r²SCAN+D3(BJ) run on orthorhombic BaTa₆O₁₆ in Amm2, No. 38, ruthenium replacing tantalum (Ru_Ta) (site 4 of 4), 8.33% Ru finished: total magnetization of the cell = 3 μ_B, largest local magnetic moment (spin contribution) = 1.635 μ_B
GGA-PBEsol run on tetragonal Co₈Pt in I4/mmm, No. 139, neutral hydrogen in an interstitial position (Hᵢ), 27-atom cell, Pt-rich finished: ΔE_f = 0.1 eV